According to r2SCAN+rVV10, a neutral thallium self-interstitial (Tl_i) in Tl3AsSe3 [R3m] (vs. pure elements, 28 atoms/cell) has a formation enthalpy of 0.90 eV. At the DFT (PBEsol) level, the (001) facet of Al4Li9 [C2/m] (10.3 Å thick film) shows a density of electronic states g(E) within roughly 0.2 eV on either side of the Fermi level of 0.307 states/eV per atom. According to r2SCAN+rVV10, the (11-20) facet of Ga2NAs [P3m1] (5.4 Å thick film) has an ionization potential of 5.27 eV. At the DFT (r2SCAN) level, a neutral N vacancy (site 2 of 2) in HfTaN2 [Amm2] (36-atom cell, from the pure elements) (remark: doubtful: it includes the strain energy of another functional's geometry) shows a formation enthalpy of 3.11 eV.